Calculated properties

Task: estimate the rev-vdW-DF2 result for AsP₃Se₆ in Cm, no. 8 (remark: doubtful: the cell and its end members may not have kept one structure).
Answer: enthalpy of mixing ΔH_mix from the C2/m end members P₂Se₃ and As₂Se₃ 4.714 meV per atom